a-HfO2 on a-InGaZn4O7, O atom (bonded to 3 Hf at 1.94 to 2.21 Å; 3.2 Å from the defect's centre; 1.9 Å into the amorphous HfO2 from the interface) at an O vacancy with 2 N in place of 2 O beside it (charge +2; 0.8 Å into the amorphous InGaZn4O7 from the interface) in a stack by r²SCAN ΔSCF on HSE06 geometries (remark: atoms' shifts narrowly missed their lab check; one small model of the interface; includes a wider rearrangement of the stack; atoms move off their sites; includes this model's interface dipole) -> O 1s core-level shift with respect to the mean binding energy in the interior of a-InGaZn4O7 without the defect 0.16 eV
α-quartz SiO2, silicon-site antimony, charge -1, atom: O with 1 Si at 1.58 Å and 1 Sb at 2.08 Å, 2.1 Å from the defect by r²SCAN ΔSCF (remark: such values missed their lab check) -> binding-energy shift of the O 1s photoemission peak from its position in the defect-free material -3.19 eV, initial-state contribution to the O 1s core-level shift relative to the perfect crystal -2.36 eV, screening contribution to the O 1s binding-energy shift with respect to the pristine crystal -0.83 eV
amorphous Al2O3 on amorphous InGaZn4O7, O atom (bonded to 3 Al at 1.81 to 2.02 Å; 4.3 Å from the defect's centre; 5.2 Å into the amorphous Al2O3 from the interface) at an O vacancy (charge +2; 5.1 Å into the amorphous Al2O3 from the interface) in a stack by r²SCAN ΔSCF on HSE06 geometries (remark: atoms' shifts narrowly missed their lab check; one small model of the interface; includes a wider rearrangement of the stack; includes this model's interface dipole) -> O 1s core-level shift with respect to the mean binding energy in the interior of a-InGaZn4O7 without the defect 1.30 eV
amorphous InGaZnO4 of low density (4.75 g/cm³), O atom (neighbours Ga at 1.92 Å (which has 4 O), In at 2.04 Å (5 O), In at 2.08 Å (4 O); 2.49 Å from the defect) at an O vacancy holding one H (charge -1; as H on metal; the missing O was bonded to 1 In, 1 Ga and 2 Zn; nearest metals Zn at 1.7 Å, Ga at 2.0 Å, Zn at 2.3 Å, In at 2.5 Å and Zn at 3.2 Å) by LAK ΔSCF on r²SCAN geometries (remark: not checked against measurements; a learned potential made the glass; it may ionize in a larger cell; metals trap two of the electrons, and in HSE06 such forms are almost never as stable as charge +1; without the cell's charged background, about 0.2 eV higher per unit of positive charge) -> E_B(O 1s) − ⟨E_B(O 1s, defect-free film)⟩ -0.24 eV
amorphous In-Ga-Zn oxide (In:Ga:Zn = 5:1:3), O atom (of a hydroxyl; neighbours Zn at 2.06 Å (which has 5 O), In at 2.17 Å (6 O), In at 2.39 Å (5 O); H at 1.015 Å; 1.01 Å from the defect) at interstitial H (charge -1; as a hydroxyl; nearest metals Zn at 2.4 Å, In at 2.6 Å, In at 2.7 Å, In at 2.7 Å and In at 2.8 Å) by HSE06 ΔSCF on r²SCAN geometries (remark: a learned potential made the glass; it may ionize in a larger cell; metals trap two of the electrons, and in HSE06 such forms are almost never as stable as charge +1; without the cell's charged background, about 0.2 eV higher per unit of positive charge) -> E_B(O 1s) − ⟨E_B(O 1s, defect-free film)⟩ 0.21 eV
amorphous In-Ga-Zn oxide (In:Ga:Zn = 2:1:1), O atom (of a hydroxyl; neighbours Zn at 1.92 Å (which has 4 O), In at 2.28 Å (6 O), In at 2.33 Å (5 O); H at 0.991 Å; 0.99 Å from the defect) at interstitial H (charge -1; as a hydroxyl; nearest metals Zn at 2.4 Å, Zn at 2.5 Å, In at 2.6 Å, In at 2.8 Å and In at 3.0 Å) by LAK ΔSCF on r²SCAN geometries (remark: a learned potential made the glass; metals trap two of the electrons, and in HSE06 such forms are almost never as stable as charge +1; without the cell's charged background, about 0.2 eV higher per unit of positive charge) -> E_B(O 1s) − ⟨E_B(O 1s, defect-free film)⟩ 1.21 eV
a-Al2O3 on (-201)-oriented β-Ga2O3, O atom (bonded to 4 Ga at 1.88 to 2.08 Å; 6.0 Å into the β-Ga2O3 from the interface) in a stack by r²SCAN ΔSCF on HSE06 geometries (remark: atoms' shifts narrowly missed their lab check; one small model of the interface; the glass has partly ordered) -> O 1s CLS vs. the average BE in the β-Ga2O3 interior 0.25 eV
amorphous In-Ga-Zn oxide (In:Ga:Zn = 2:1:2), O atom (neighbours Ga at 1.78 Å (which has 4 O), Ga at 1.85 Å (4 O), In at 2.16 Å (6 O); 2.92 Å from the defect) at an O vacancy (charge +2; the missing O was bonded to 1 In and 2 Ga; nearest metals Ga at 2.6 Å, In at 2.7 Å, Ga at 2.8 Å, Zn at 3.3 Å and Ga at 3.3 Å) by HSE06 ΔSCF on r²SCAN geometries (remark: not checked against measurements; a learned potential made the glass; without the cell's charged background, about 0.2 eV higher per unit of positive charge) -> E_B(O 1s) − ⟨E_B(O 1s, defect-free film)⟩ 0.42 eV